| Crystal | Symmetry | Case | Functional | Remark | Result | lab value |
|---|---|---|---|---|---|---|
| I4In2Sr | C2/m, monoclinic | - | PBEsol+D3(BJ) | doubtful: it includes the strain energy of another functional's geometry | ΔE_f -1.19 eV atom⁻¹ | - |
| Rh5V3 | Amm2, orthorhombic | - | HSE | - | calculated band gap 0.00 eV | - |
| AlCo6Fe5 | - | (001) slab, thickness ≈ 12 Å, indexed as {110} in the underlying cubic cell, Ir substituted for the outermost Co | GGA-PBEsol | - | work function φ 5.15 eV | - |
| (100)-oriented Nb2Rh surface | I4/mcm, tetragonal | d_slab = 6.2 Å | SCAN+rVV10 | - | density of states within about 0.2 eV of the Fermi energy 1.239 states/eV per atom | - |
| GeO8Sn6 | P63mc, hexagonal | neutral O vacancy (site 1 of 4), simulation box of 30 atoms | r²SCAN | - | mean radial displacement of the defect's first coordination shell (positive outward) -0.181 Å; largest atomic shift in the host crystal 0.319 Å | - |
| Pt4S3Se5 | - | N substituting for Se (site 4 of 5) in a sheet, 10% N | GGA-PBEsol | - | density of states within about 0.4 eV of the Fermi energy 0.129 states/eV per atom | - |
| RbScIn2Cl6 | R3 | neutral In vacancy (site 2 of 2), 30-atom cell | GGA-PBEsol | - | mean radial displacement of the defect's first coordination shell (positive outward) 0.069 Å; largest atomic shift in the host crystal 2.782 Å | - |
| S3Sb4SeTe2 | R3m, rhombohedral | I substituting for S (site 2 of 3), I doping level: 8.33% | rVV10 | - | lattice parameter a 4.272 Å; c-axis length 57.08 Å; ⟨d_NN⟩ (dopant site, 3-fold coordination) 3.287 Å; relative change in volume per atom 5.822 % | - |
| MgCd2S2Te | P3m1 | I substituting for S (next to 1 Cd and 3 Mg), 1 in 18 | PET-OMAD-S (machine-learned potential) | - | energy of substitution 0.70 eV | - |
| PbO2 | I4/m | (110) surface, 15.9 Å film | HSE | - | calculated band gap 1.44 eV | bulk PbO2 (β, P42/mnm): optical gap = 1.7 eV |
| (001)-oriented Ge2NbSc2Ti surface | P-4m2, tetragonal | d_slab = 22.0 Å | r2SCAN+SOC | - | work function φ 2.81 eV | - |
| CSi9 | I-4, tetragonal | neutral H in an interstitial position, 30-atom cell, Si-rich growth conditions | PET-MAD-S 1.6 (machine-learned potential) | - | formation enthalpy 1.26 eV | - |
| Mg3O6W | R-3, rhombohedral | - | PET-OMat-S (machine-learned potential) | - | G_H 64.02 GPa; modulus of elasticity (Hill average) 164.8 GPa; elastic tensor component C11 225.4 GPa; elastic tensor component C12 90.17 GPa; elastic tensor component C13 85.72 GPa; elastic tensor component C33 190.4 GPa | - |
| Ti2Mo3Si4 | P21/c | (100) surface, 12.3 Å film | r²SCAN | - | work function φ 4.73 eV | - |
| Cu2Hf | I4/mmm, tetragonal | - | PET-OMat-S (machine-learned potential) | - | volume per atom 15.1 Å3/atom | - |
| (110)-oriented AuInSb surface | F-43m, cubic | d_slab = 11.8 Å | r2SCAN+SOC | - | work function φ 4.41 eV | - |
| (010)-oriented In2Sn2Sr3 surface | Immm, orthorhombic | d_slab = 9.8 Å | r²SCAN | - | density of states within about 0.2 eV of the Fermi energy 0.505 states/eV per atom | - |
| ClHf3Se9TiZr | - | two-dimensional (2D) nanosheet, dopants close together | GGA-PBEsol | doubtful: the reference from which the result counts may be unsound | energy of the pair relative to the two isolated defects 0.112 eV | - |
| Nb3Ru | Fm-3m, cubic | Hf substituting for Nb (next to 8 Nb), 1/24 substitution | mBEEF | doubtful: it includes the strain energy of another functional's geometry | energy of substitution 0.54 eV | - |
| Nb4InC2Se | P-6m2 | (11-20) surface, 4.8 Å film | HSEsol | - | work function φ 3.95 eV | - |
| MnPd6In | P4/mmm | neutral Mn vacancy, 32-atom cell, from the pure elements | r²SCAN | - | formation enthalpy 2.95 eV | - |
| (100)-oriented Cd4Se5Sn surface | I4/mmm, tetragonal | d_slab = 8.0 Å | GGA-PBEsol | - | E_vac − E_CBM 4.24 eV | - |
| (0001)-oriented As2Mg2Y surface | P-3m1, trigonal | d_slab = 13.7 Å | HSE | - | density of states within about 0.2 eV of the Fermi energy 0.377 states/eV per atom | - |
| PPt5Ti | P4/mmm, tetragonal | - | r²SCAN | - | density of states within about 0.4 eV of the Fermi energy 0.584 states/eV per atom | - |
| CaN2Si | I-42d, tetragonal | neutral Si vacancy, simulation box of 64 atoms | DD-r2SCANH | - | calculated energy gap between occupied and unoccupied states 2.461 eV; total spin moment per cell 4 μB; maximum local spin moment 0.618 μB | - |
| Co7Rh5 | P3m1, trigonal | Ir substituting for Co (site 1 of 7), Ir doping level: 4.76% | HSE | doubtful: the cell isn't fully relaxed | density of states within about 0.4 eV of the Fermi energy 0.475 states/eV per atom; spin polarisation in the vicinity of the Fermi level -9.62 %; total spin moment per cell 52.11 μB; maximum local spin moment 2.378 μB | - |
| (100)-oriented Ag2HgSe4Si surface | I-42m, tetragonal | d_slab = 14.6 Å | HSE | - | E_vac − E_CBM 5.15 eV | - |
| AsBiSb2Sc4 | P2/m, monoclinic | neutral Sb vacancy (site 2 of 2), pure-element reservoirs, 32-atom supercell | HSE | doubtful: it includes the strain energy of another functional's geometry | formation enthalpy 3.13 eV | - |
| GeNi6Zn2 | - | (10-10) slab, slab thickness of about 12 Å, indexed in the ordered cell, Ni atoms nearest the surface replaced with Pt | GGA-PBEsol | - | density of states within about 0.2 eV of the Fermi energy 0.791 states/eV per atom | - |
| Pb6S2Se3Te | C2, monoclinic | - | r²SCAN | - | volume per atom 29.4 Å3/atom | - |
| O12V6W | R-3, rhombohedral | neutral O interstitial, simulation box of 38 atoms | r2SCAN+D3(BJ)-ATM | - | density of states within about 0.4 eV of the Fermi energy 0.280 states/eV per atom; spin polarisation in the vicinity of the Fermi level 98.73 %; total spin moment per cell 22 μB; maximum local spin moment 1.590 μB | - |
| AlVO3 | C2/m | - | AM05 | doubtful: it includes the strain energy of another functional's geometry | mixing enthalpy with respect to C2/m Al2O3 and C2/m V2O3 73.93 meV/atom | - |